Computed values

* trigonal ordered Mg0.2Zn0.8O in P3m1: r2SCAN lowest E_f (antisite pair) -0.05 eV
* AgIrF6 in R-3: r2SCAN G 8 GPa, elastic modulus (E) 21 GPa
* Ce2(CN2)NCl in Cmmm: r2SCAN (remark: the magnetic order is undecided) magnetic moment 0.29 μB per atom
* Cu3ScO6 in P-3m1: r2SCAN (remark: with most of the surface rearranged) weighted surface energy of the Wulff shape 0.994 J/m2, percentage area of the main crystallographic form in the equilibrium habit 34 %, equilibrium morphology flatness 1.77, elongation of the crystal's equilibrium form 1, sphericity of the equilibrium crystal shape 0.89, formation energy of a 5 nm nanoparticle -1.234 eV/atom
* triclinic calcium zirconium tantalum carbide (CaZr7Ta8C16) in P-1: r2SCAN formation energy -0.82 eV/atom
* (212)-oriented orthorhombic intermetallic Nb12InSn3 surface in Pmmm: r2SCAN workfunction 3.99 eV
* orthorhombic intermetallic TbAgAl2 in Cmcm, H(i) center: r2SCAN (remark: 4f moments left out) interstitial hydrogen binding energy 0.02 eV, excess volume of the cell with one added H atom over the pristine cell 2.5 Å^3, change in total magnetic moment of the cell on adding one H atom 0.00 μ_B
* hexagonal intermetallic LaNi2Al3 in P6/mmm: r2SCAN spin polarization of the current (negative for minority spin) 0.00 %, lowest plasma frequency ω_p along any direction 4.79 eV, maximum directional plasma frequency ω_p,max 4.97 eV, resistivity–mean free path product 11.3 10⁻¹⁶ Ω m², best-axis resistivity scaling figure of merit ρ_0 × λ 10.9 10⁻¹⁶ Ω m², product of bulk resistivity and mean free path along the least favourable axis 12.3 10⁻¹⁶ Ω m²
* monoclinic intermetallic FeCo6In3 in P21/m: r2SCAN bulk modulus B 140 GPa
* InGa15As12P4 in R3m: r2SCANh formation energy -0.48 eV/atom
* monoclinic calcium gallate (CaGa2O4) in P21/c: HSE06 calculated minimum direct band gap 4.88 eV, calculated band-gap energy (incl. SOC) 4.88 eV
* tetragonal calcium germanide (Ca5Ge3) in I4/mcm, (213)-oriented surface: r2SCAN surface energy σ 0.80 J/m2